compound & symmetry & functional & VB1–VB2 splitting [eV] \\
\hline
LaGaTiO5 & C2/c & r²SCAN & 0.01 \\
C12H17AlK4O18 & P-1 & r²SCAN+rVV10 & 0.03 \\
Cs3LiMg2Br8 & P-3m1, #164 & r²SCAN+rVV10 & 0.01 \\
Cs3KZn2H8 & P-3m1, #164 & r²SCAN & 0.32 \\
CuSc5Te8 & F-43m, #216 & r²SCAN+rVV10 & 0.00 \\
Na4MgSi2Se6 & C2, #5 & r²SCAN & 0.10 \\
Ra2AgIO6 & Fm-3m, #225 & r²SCAN & 0.00 \\
Rb2CaCe2S6 & C2/m & r²SCAN+rVV10 & 0.05 \\
Pb2TeO6 & P-31c, #163 & r²SCAN & 0.82 \\
LiBaTmCl6 & P-31c & r²SCAN+rVV10 & 0.00 \\
C6H4N4S & Pbcn, #60 & r²SCAN+rVV10 & 0.00 \\
RaTa6O16 & Amm2, #38 & r²SCAN & 0.12 \\
Ba2Sr3CaS6 & C2/m, #12 & r²SCAN+rVV10 & 0.00 \\
Li2PtO3 & C2/m & r²SCAN & 0.01 \\
RbNaRuO3 & C2/c & r²SCAN & 0.36 \\
NaPO2F2 & P-1, #2 & r²SCAN & 0.10 \\
K2CaMgSb2 & P-4m2, #115 & r²SCAN+rVV10 & 0.00 \\
LiSr4Si4N8F & P4nc, #104 & r²SCAN & 0.00 \\
Ca4SbNSe & Cmcm, #63 & r²SCAN+rVV10 & 0.01 \\
C24H44N2O4 & P-1, #2 & r²SCAN+rVV10 & 0.02 \\
RbPb2YF8 & Pmmm, #47 & r²SCAN & 0.43 \\
ordered Cs0.4Na0.6Cl & Immm, #71 & r²SCAN+rVV10 & 0.00 \\
C3H8N10O & P-1, #2 & r²SCAN+rVV10 & 0.02 \\
Ga2S3 & Cm, #8 & r²SCAN+rVV10 & 0.07 \\
Rb3K3SrI8 & R-3m & r²SCAN+rVV10 & 0.00 \\
Rh2Sn3S3 & R-3, #148 & r²SCAN & 0.86 \\
KAg2PS4 & I-42m, #121 & r²SCAN & 0.89 \\
K2Li2SeS & P4mm, #99 & r²SCAN & 0.00 \\
P4O3S6 & P21/m & r²SCAN+rVV10 & 0.00 \\
Li2Zn(CO3)2 & R-3 & r²SCAN & 0.13 \\
C14H17NO2 & P21, #4 & r²SCAN+rVV10 & 0.00 \\
Cs4RbK3H8 & R-3m, #166 & r²SCAN+rVV10 & 0.00 \\